With r2SCAN, from the Fermi surface, we obtain for tetragonal W2TaC (I4/mmm, no. 139) a mean plasma frequency of 7.06 eV.

With r2SCAN, from the Fermi surface, we obtain for rhombohedral HfH (R3m, no. 160) a mean plasma frequency of 3.11 eV.

With r2SCAN+rVV10, from the Fermi surface, we obtain for Pt2Be3 (I4/mmm) a mean plasma frequency of 5.79 eV.

With PBE, from the Fermi surface, we obtain for tetragonal Al2IrMg (P42/mnm, no. 136) a mean plasma frequency of 1.92 eV.

With r2SCAN, from the Fermi surface, we obtain for orthorhombic AlSr4Ge3 (Pmm2, no. 25) a mean plasma frequency of 2.18 eV.

Calculations on orthorhombic Al2Pt4IrSi (Pbam, no. 55) with r2SCAN, from the Fermi surface yield a mean plasma frequency of 3.30 eV.

With r2SCAN+rVV10, from the Fermi surface, we obtain for orthorhombic Ta3CsTe3 (Immm, no. 71) a mean plasma frequency of 3.25 eV.

With r2SCAN+rVV10, from the Fermi surface, we obtain for tetragonal Tl4Sr5I2 (I4/mmm, no. 139) a mean plasma frequency of 4.00 eV.

Calculations on orthorhombic V2C with r2SCAN, from the Fermi surface yield a mean plasma frequency of 2.50 eV.

Calculations on orthorhombic Zn2MgY2 (Cmmm, no. 65) with PBE, from the Fermi surface yield a mean plasma frequency of 3.79 eV.

Calculations on ScFeAl5 (P4/mmm) with r2SCAN, from the Fermi surface yield a mean plasma frequency of 2.57 eV.

Calculations on tetragonal Sn3Sr5 (I4/mcm, no. 140) with r2SCAN+rVV10, from the Fermi surface yield a mean plasma frequency of 0.66 eV.

Calculations on tetragonal Nb5Ba2O9 (P4/mmm, no. 123) with r2SCAN, from the Fermi surface yield a mean plasma frequency of 3.05 eV.

With r2SCAN, from the Fermi surface, we obtain for tetragonal Sr2Ba3Ge3 (I-42m, no. 121) a mean plasma frequency of 1.76 eV.

Calculations on tetragonal Ga7PtFeSc (I4mm, no. 107) with r2SCAN, from the Fermi surface yield a mean plasma frequency of 3.23 eV.

Calculations on Cu2MnSb (R-3m) with r2SCAN, from the Fermi surface yield a mean plasma frequency of 5.15 eV.

Calculations on hexagonal ZnCuSr2Si2 (P-6m2, no. 187) with PBEsol, from the Fermi surface yield a mean plasma frequency of 3.61 eV.

Calculations on Dy2Sc3S6 (C2/m) with r2SCAN, from the Fermi surface yield a mean plasma frequency of 4.25 eV.

Calculations on BaIr2B2 (I4/mmm) with r2SCAN, from the Fermi surface yield a mean plasma frequency of 3.23 eV.

With r2SCAN, from the Fermi surface, we obtain for tetragonal NiYAsO (P4/nmm, no. 129) a mean plasma frequency of 4.09 eV.

With r2SCAN, from the Fermi surface, we obtain for orthorhombic Mo2VB4 (Immm, no. 71) a mean plasma frequency of 5.75 eV.

With r2SCAN, from the Fermi surface, we obtain for TiCoP (Pnma) a mean plasma frequency of 1.06 eV.

With r2SCAN+rVV10, from the Fermi surface, we obtain for trigonal Zn3Au3Rb2 (P3m1, no. 156) a mean plasma frequency of 4.80 eV.

Calculations on trigonal Nb6LaS8 (P-3, no. 147) with r2SCAN+rVV10, from the Fermi surface yield a mean plasma frequency of 2.63 eV.